Simulation summary

Formula  Space group  System  Method  Remark  Result
unimolecular decomposition of SnF(OH)2(g) to Sn(OH)2(g) and F(g)  -  -  CCSD(T)//ωB97X-D3(BJ)  not checked against measurements  bond dissociation energy at 0 K 2.86 eV
Ti(CH3NCH2)(N(CH3)2) adsorbed at the Al-terminated (110) face of Al3Ti  -  -  rev-vdW-DF2  the program warned about an electronic state  longest C-N bond length within the adsorbate 1.48 Å
2H-tungsten(IV) selenide  -  K substituting for W (K_{W})  r2SCAN+rVV10  the spin is unsure  unpaired electrons (charge 0) 1; local moment on the K atom (charge 0, in its PAW sphere) 0.01 μB
c-elemental silicon  -  Cu substitutional (Cu_{Si}), charge state -1, free-carrier scattering neglected  r2SCAN + T-matrix and Boltzmann transport  this method missed its lab check on dopants that give free carriers; rough, as it's largely extrapolated to long waves; rough, as its electronic state depends on the k-points; sensitive to a small gap between the defect's levels  lattice thermal conductivity at 300 K (1e21 defects/cm³) 15.8 W/(m K)
amorphous indium zinc oxide with an atomic In:Zn ratio of 1:3  -  O atom (bonded to 4 Zn at 1.91 to 2.00 Å), pristine, quenched model 2  HSE06 on r2SCAN geometries  such values missed their lab check; a learned potential made the glass  quadrupole coupling C_Q of ¹⁷O -1.29 MHz
θ-aluminum(III) oxide  C2/m, monoclinic  vacant O site (Va_{O}), charge +1, spin 1/2, on the O site with 3 Al at a mean 1.83 Å, about Cs symmetry, nucleus: O with 3 Al at 1.76 to 1.89 Å, 3.45 Å from the atom with the most spin, mean of 2 alike  r2SCAN on HSE06 geometries  this charge is never the stable one; in a test radical the isotropic part was over 25% off the all-electron value  isotropic ¹⁷O hyperfine coupling a -10.7 MHz; axial ¹⁷O hyperfine coupling b (A∥ = a + 2b) -2.41 MHz
low-density amorphous structure of InGaZnO4 at 5.24 grams per cubic centimetre  -  O atom (bonded to 1 Ga and 3 Zn; 2.94 Å from the defect) at an O vacancy holding one H (charge +1; as H on metal; the missing O was bonded to 1 In, 1 Ga and 1 Zn; nearest metals Zn at 1.8 Å, In at 2.0 Å, Ga at 2.8 Å, Zn at 3.0 Å and Zn at 3.3 Å)  r²SCAN  not checked against measurements; a learned potential made the glass; the structure isn't a minimum in HSE06; without the cell's charged background, about 0.2 eV higher per unit of positive charge; with the core hole its sign may differ  initial-state O 1s binding-energy shift (relative to its element's mean in the defect-free film) 0.47 eV; initial-state O 1s binding-energy shift (relative to the same atom without the defect) 0.07 eV
gaseous IrO  -  name: iridium monoxide  ωB97M-V//ωB97X-D3(BJ)  a ground state's spin is unsure  Ir 5d share of the orbital emptied by vertical ionization 100 %; root-mean-square radius of the orbital emptied by vertical ionization 1.0 Å